Q: What does HSE give for a Si dangling bond (backed by two O and one Si) with P in place of the Si near the interface of SiO2 on Si(110) (1.4 Å into the amorphous SiO2 from interface 1) (remark: one site in one model; shallow levels aren't counted)?
A: The stable charge state throughout the Si band gap is 0.00 e.